Q: What does r²SCAN with semicore states give for an O atom (bonded to 4 In at 2.13 to 2.23 Å) in amorphous InZnO_x (In/Zn = 5/1) (quenched, defect-free, sample ID 5) (remark: such values missed their lab check; a learned potential made the glass)?
A: The C_Q(¹⁷O) is 2.06 MHz.

Q: What does r2SCAN give for a Cl-for-P substitution in zincblende gallium monophosphide (F-43m) (total magnetic moment 1 μB for q = +1 and 0 μB for q = 0) (remark: one charge is never the lowest (negative U); such energies were too low in their lab check)?
A: The vertical photoluminescence energy for electron capture at charge +1 is 0.19 eV and the vertical excitation energy from the VBM to the defect level, initial charge state +1 is 1.66 eV.